Calculated properties

PET-MAD-S 1.6 (machine-learned potential) run on Ru3Ta2W (space group Amm2, #38) (remark: without LO-TO splitting) finished: highest-frequency Γ mode without LO–TO splitting = 238 1/cm
rVV10 run on Hf2PtSe3Te3 (space group Cm) (remark: without LO-TO splitting) finished: highest-frequency Γ mode without LO–TO splitting = 202 1/cm
r²SCAN run on Br2LiRb (space group Immm, #71), at a pressure of 3 GPa (remark: without LO-TO splitting) finished: highest-frequency Γ mode without LO–TO splitting = 425 1/cm
GGA-PBEsol run on Ga6InN4Sb3 (space group Cm, #8) (remark: without LO-TO splitting) finished: highest-frequency Γ mode without LO–TO splitting = 707 1/cm